Calculated properties

pristine ruthenium (10-10) surface, recoil ejection of Ru from the surface, surface-normal outward recoil, E$_r$ = 8.884 eV, Ru with 10 Ru-Ru bonds to the surface, 0.68 Å below the topmost atom, lateral cell 0.92 nm², 0 K, one trajectory / r2SCAN molecular dynamics / kinetic energy of the ruthenium atom's motion normal to the surface at 109.38 fs into the trajectory 2.10 eV / kinetic energy of the ruthenium atom's motion normal to the surface at 139.52 fs into the trajectory 1.24 eV / kinetic energy of the ruthenium atom's motion normal to the surface at 175.38 fs into the trajectory 0.75 eV / kinetic energy of the ruthenium atom's motion normal to the surface at 223.38 fs into the trajectory 0.49 eV
ordered ZnSe$_{0.25}$S$_{0.75}$ (P-43m), hydrogen-on-selenium substitution, chemically ordered alloy, growth conditions giving the lowest formation energy, Δμ(H) = -0.71 eV, Δμ(Se) = -1.7 eV with respect to elemental H and Se / r2SCAN with HSE06 band edges (remark: not checked against measurements) / E$_{form}$ at the VBM (q = +1) 0.56 eV / E$_{form}$ at the VBM (q = 0) 3.17 eV / E$_{form}$ at the VBM (q = -1) 5.03 eV / E$_{form}$ at the VBM (q = -2) 8.76 eV / defect formation energy E^f for a mid-gap Fermi level 2.08 eV
amorphous In-Ga-Zn-O (In:Ga:Zn = 5:1:6), Zn atom (bonded to 4 O; 3.90 Å from the defect) at an O vacancy holding one H (charge -1; as H on metal; the missing O was bonded to 4 Zn; nearest metals Zn at 1.8 Å, Zn at 1.9 Å, Zn at 2.1 Å, Zn at 2.1 Å and Ga at 3.5 Å) / r²SCAN (remark: such values missed their lab check; a learned potential made the glass; it may ionize in a larger cell; metals trap two of the electrons, and in HSE06 such forms are almost never as stable as charge +1) / ⁶⁷Zn C_Q 26.3 MHz / electric-field-gradient (EFG) asymmetry η 0.32
reconstructed hydroxylated tetragonal SrTiO$_3$(001), SrO-terminated, with OH bridging two Sr and lattice OH, after replacing 1.7 OH per nm² by Cl, reaction OH(surface) + HCl(g) → Cl(surface) + H2O(g), surface area of 1.21 nm² per cell / r2SCAN+rVV10 (remark: not checked against measurements) / mean energy change of the reaction on going from zero to this coverage -1.08 eV / coverage-averaged reaction energy, 0.8 nm⁻² → this coverage -1.04 eV
diamond(111), with one H on each top C atom, etch step (*C)3CH + H2O(g) → (*C)2CH(OH) + *CH (H2O breaking the C-C back bond), 0.88 nm² cell / HSE06-D3(BJ)//r2SCAN+rVV10 (remark: r2SCAN+rVV10 missed its lab check on barriers) / E$_a$ (from the adsorbed state) 6.60 eV / transition-state energy minus the sum of the isolated reactant energies 6.49 eV / backward activation energy E$_a$,b 1.12 eV / overall activation barrier ΔE‡ (largest uphill difference between any state and a subsequent one) 6.60 eV
pristine palladium (111) substrate, C atom (bonded to O and 2 C, and to Pd of the surface; C-O 1.34 Å, C-C 1.43 to 1.49 Å, C-surface Pd 2.23 Å) of intact adsorbed acetylacetone (enol), surface coverage 0.95 nm⁻² / PBEsol ΔSCF on r2SCAN+rVV10 geometries (remark: its lab check passed, but had no case like this) / C 1s core-level binding energy (CLBE, Fermi-level reference, aligned to one measured peak) 285.88 eV
gaseous SiF3(NHMe), name: trifluoro(methylamino)silane / binary-encounter-Bethe (BEB) theory on Hartree-Fock orbitals with an ωB97M-V threshold (remark: this method missed its lab check) / maximum total EI cross section 9.40 Å²
pristine (111) facet of Al, ordered monolayer of the alcohol C12H26O (R-OH → RO* + ½ H2, R = dodecyl), areal density 3.63 nm⁻², 1-molecule supercell / rev-vdW-DF2 (remark: this kind of calculation missed its lab check; such changes were mostly too negative; a thicker slab binds a little more weakly) / work function difference (coated minus uncoated) -1.38 eV
WSe2, recoiling W atom, 2H polytype, bonded to 6 Se, 150-atom cell at 0 K, at r2SCAN+rVV10's lattice, kicked along [-0.32 1 -0.68 -0.47], 16° from pointing at a bonded neighbour, on a line that passes 0.7 Å from the Se atom 2.4 Å ahead, one trajectory after a recoil of 29.7 eV / r2SCAN molecular dynamics / kinetic energy of the primary knock-on atom at 9.15 fs 26.20 eV / kinetic energy of the primary knock-on atom at 13.53 fs 21.57 eV / kinetic energy of the primary knock-on atom at 18.46 fs 14.88 eV / kinetic energy of the primary knock-on atom at 28.35 fs 6.93 eV / kinetic energy of the primary knock-on atom at 41.4 fs 5.44 eV / kinetic energy of the primary knock-on atom at 62.58 fs 5.35 eV
HfO$_2$(-111) (monoclinic, clean surface), C atom (in C9H21O3Ti; bonded to 3 H and C; one of 6 alike) of the adsorbed product of the step Ti(OiPr)4 → Ti(OiPr)3* + OiPr*, surface coverage 0.76 nm⁻² / HSE06 ΔSCF on r2SCAN+rVV10 geometries (remark: its lab check passed, but had no case like this; the product may have lower forms) / C 1s core ionization energy (relative to the vacuum level of the surface with no adsorbate, calibrated using one experimental peak) 290.18 eV
GaP, zirconium-on-gallium substitution, net charge -1, total spin 1, approximate point group Td / DD-PBE0 on HSE06 geometries (remark: a mean over unlike nuclei or directions) / total spin-up minus spin-down population of the Ga atoms 0.40 electrons / total spin-up minus spin-down population of the P atoms 0.55 electrons / total spin-up minus spin-down population of the Zr atoms 1.05 electrons
ordered Mg$_{0.25}$Zn$_{0.75}$Se (P-43m), cadmium-on-magnesium substitution, chemically ordered alloy, elemental reservoirs (Δμ$_i$ = 0 for all species) / HSE06 (remark: not checked against measurements) / defect formation energy E^f for a mid-gap Fermi level 1.34 eV / most stable charge state with the Fermi level at midgap 0.00 e / E$_{form}$ at the VBM (q = 0) 1.34 eV
amorphous Ga-Zn oxide (Ga:Zn = 1:5), O atom (bonded to 4 Zn at 1.94 to 2.06 Å) (the higher in coupling of 2 such), defect-free, quenched sample 4 / HSE06 on r2SCAN geometries (remark: such values missed their lab check; a learned potential made the glass) / nuclear quadrupole coupling constant C_Q of ¹⁷O 3.20 MHz
ordered Hf$_{0.5}$Zr$_{0.5}$O$_2$ (Pc), sulfur-on-oxygen substitution, polar orthorhombic phase, Hf and Zr in alternate (001) planes, charge -1, spin 1/2, on the O site with 1 Hf and 2 Zr at a mean 2.11 Å, about C1 symmetry, nucleus: S with 2 Zr at 2.37 to 2.41 Å, 2 Hf at 2.47 to 3.00 Å and 2 O at 2.62 to 2.72 Å, part of the defect, 2.37 Å from the atom with the most spin / HSE06 (remark: the isotropic part lacks core polarization) / smallest-magnitude principal value of the ³³S hyperfine tensor -3.57 MHz / ³³S principal hyperfine coupling constant of intermediate magnitude -3.88 MHz / ³³S A-tensor eigenvalue with the largest absolute value -4.39 MHz
the gas-phase protolysis RuF5 + HI → RuF4I + HF / r2SCAN-D4//ωB97X-D3(BJ) (remark: the same calculation in ωB97M-V missed its lab check on activation energies) / ΔH‡(298 K) from separated reactants on the quartet surface -70.3 kJ mol⁻¹
TiSi (Pnma), Ta migration by the vacancy mechanism, on Ti's site, paired with a vacancy of Ti, axes b < c < a / PBEsol on r2SCAN geometries (remark: not checked against measurements) / vacancy–solute binding energy, positive for attraction 0.11 eV
TaN (P-6m2), freestanding (0001) thin film (t = 3.03 nm), conduction along [1-100] at 300 K, 21 layers of atoms, each face ending in tantalum / r²SCAN (remark: not checked against measurements; magnetic here, unlike the bulk, perhaps spuriously; functionals differ widely on its moments; another spin state competes) / conductance per unit width in the ballistic limit 7.03 G₀/nm / area-normalized ballistic conductance 0.180 ×10¹⁵ S/m² / per-area ballistic conductance ratio (G/A)/(G/A)_bulk 5.02 / electrical conductivity normalized to the bulk value for the same constant relaxation time 5.22 / majority-spin ballistic conductance fraction G$_{maj}$/(G$_{maj}$ + G$_{min}$) 21 %
amorphous InGaZnO$_4$ bearing 6.9 OH groups per square nanometer, Si atom (in Cl2Si; bonded to 2 Cl, and to 2 O of the surface) of the adsorbed product of the step O-H* + O-SiCl3* → (O)2SiCl2* + HCl (earlier: SiCl4 binds at O-H and loses Cl as HCl), surface coverage 0.86 nm⁻² / HSE06 ΔSCF on r2SCAN+rVV10 geometries (remark: not checked against measurements; one small patch, and a learned potential made the glass; the surface is metastable, as it has a lower form; the product may have lower forms) / Si 2p3/2 XPS peak shift in binding energy, referenced to Si with 4 bonded Cl neighbours in SiCl$_4$ vapour -2.73 eV
elementary step SiH$_3$N(CH$_3$)$_2$* → N(CH$_3$)$_2$* + SiH$_3$* over the Si termination of CoSi$_2$(111) in the presence of preadsorbed cobalt (5.4 atoms/nm²), in-plane cell area 1.12 nm² / RPBE//rev-vdW-DF2 / apparent activation barrier, referenced to the gas-phase reactant -0.42 eV
amorphous In-Ga-Zn-O (In:Ga:Zn = 3:2:1), In atom (bonded to 5 O at 2.03 to 2.28 Å), quenched sample no. 8, free of defects / r²SCAN (remark: such values missed their lab check, which had only other elements; a learned potential made the glass) / quadrupole coupling constant C_Q of ¹¹⁵In 256 MHz / electric-field-gradient (EFG) asymmetry η 0.46
near-interface V_P, fully strained (pseudomorphic) In$_{0.5}$Ga$_{0.5}$P on GaAs(001), In$_{0.5}$Ga$_{0.5}$P side of interface 1, d = 3.5 Å, NN = 2 Ga + 2 In / TASK (remark: one site in one model; includes a wider rearrangement of the stack; not converged with the cell's size; the same calculation in HSE06 missed its lab check) / E(-1/-3) − E$_V$, with E$_V$ of GaAs 1.34 eV
baddeleyite (ZrO$_2$), fluorine-on-oxygen substitution neighboring a carbon-on-oxygen substitution, charge 0, spin 1/2, on the O site with 4 Zr at a mean 2.21 Å and the O site with 3 Zr at a mean 2.09 Å, about C1 symmetry, nucleus: Zr with 5 O at 2.03 to 2.30 Å, 1 C at 2.20 Å and 1 F at 2.35 Å, 2.2 Å from the atom with the most spin / HSE06 (remark: this charge is never the stable one; the isotropic part is numerically unsure by about 3 MHz; the isotropic part lacks core polarization) / A(⁹¹Zr) principal value (smallest in magnitude) -19.1 MHz / ⁹¹Zr hyperfine interaction tensor eigenvalue of second-largest magnitude -21.3 MHz / largest-magnitude principal value of the ⁹¹Zr hyperfine tensor -38.1 MHz
bilayer of GaSe-type GaInS2 (S-In-Ga-S from the bottom) on HfSe2 in AbC CaaC stacking, stacking written from the bottom layer up, anion sites capitalized, lattice mismatch fully accommodated by strain / HSE06-D3(BJ) on r2SCAN+rVV10 geometries (remark: not checked against measurements) / potential step ΔV (upper minus lower vacuum) 438.4 mV
gaseous SnCl3(OtBu), name: (tert-butoxo)trichlorotin / G0W0@ωB97X-D3(BJ)//ωB97X-D3(BJ) (remark: not checked against measurements) / electron binding energy of occupied level 8, numbered downward from the highest with degenerate levels taken together 13.6 eV / electron binding energy of occupied level 9, numbered downward from the highest with degenerate levels taken together 13.9 eV / electron binding energy of occupied level 10, numbered downward from the highest with degenerate levels taken together 14.5 eV / electron binding energy of occupied level 11, numbered downward from the highest with degenerate levels taken together 14.6 eV / electron binding energy of occupied level 12, numbered downward from the highest with degenerate levels taken together 15.9 eV / electron binding energy of occupied level 13, numbered downward from the highest with degenerate levels taken together 16.2 eV